Computed values

Calculations on the (10-11) surface of Pd2AuSn4 (R-3m) (11.2 Å film) with HSE06 yield a density of states within about 0.2 eV of the Fermi energy of 0.263 states/eV per atom. With optPBE-vdW, we obtain for selenium incorporated on the sulfur sublattice in BS3Te4Y8 (R-3m) (1/6 substitution) (remark: doubtful: it includes the strain energy of another functional's geometry) a substitution energy of 0.72 eV. With HISS, we obtain for CuGaPt2Sr (I-4m2) a calculated energy gap of 0.00 eV. Calculations on a neutral Zn vacancy in CaCu2Zn3 (P6/mmm) (36-atom cell) with r2SCAN yield a density of states within about 0.4 eV of the Fermi energy of 0.433 states/eV per atom. Calculations on a neutral gallium interstitial in BGaPSb (P3m1) (supercell size: 36 atoms) with TM yield a calculated maximum gap around the Fermi energy of 0.490 eV and a calculated E_gap (HOMO-LUMO) of 0.000 eV. With r2SCAN, we obtain for the (100) surface of Ca2AsH (P4/nmm) (6.5 Å film) a surface energy per unit area of 0.72 J/m^2. Calculations on the (100) surface of Au2InSn (Pmmn) (6.4 Å film) with PBEsol yield a surface energy per unit area of 0.85 J/m^2. With HSE06, we obtain for a (100)-oriented surface of Cd3S4Se2Zn3 (C2) (12.1 Å thin film) a surface energy per unit area of 0.35 J/m^2. With r2SCAN+SOC, we obtain for Ag substituting for Pt (site 3 of 4) in Mg2RuPt9 (P4/mmm) (1 in 18) a substitution energy of 0.64 eV. With r2SCAN-L, we obtain for a neutral astatine interstitial in AtCoO6Ra (P312) (supercell size: 27 atoms) (remark: doubtful: the moment doesn't fit the electron count, so bands are partly filled on this k-mesh) a net spin magnetization integrated over the cell of 0.656 Bohr magnetons and a maximum atom-resolved spin moment of 0.142 Bohr magnetons. With HSE06, we obtain for sulfur incorporated on the bromine sublattice in BrO4Y3 (Cmcm) (1/4 substitution) a calculated maximum gap around the Fermi energy of 3.630 eV, a calculated E_gap (HOMO-LUMO) of 1.858 eV, a net spin magnetization integrated over the cell of 1 Bohr magnetons and a maximum atom-resolved spin moment of 0.810 Bohr magnetons. Calculations on AuCa2Ga4Pd3 (C222) with PBEsol (remark: doubtful: the k-mesh, or the interpolation on it, may be too coarse) yield a unit-cell parameter a of 6.055 Å, a b-axis length of 6.079 Å and a unit cell dimension c of 10.25 Å. With MACE-MPA-0 (machine-learned potential), we obtain for Mn2CoNi12 (C2/m) a heat of formation of 0.00 eV per atom. With HSE06, we obtain for a (001)-oriented surface of rock-salt SSr (12.0 Å thin film) a calculated minimum direct band gap of 3.546 eV. In experiments on bulk SSr (NaCl structure, Fm-3m), the smallest direct gap is 4.83 eV (2 K, at X). Calculations on a thin (001)-oriented layer of OTi3Zn2 (thickness ≈ 8 Å, indices referred to the ordered cell, Cr substituted for the outermost Ti) with HSE06 yield a calculated energy gap of 0.00 eV. With HISS, we obtain for NiYZn3 (P2_1/m) a calculated energy gap of 0.00 eV.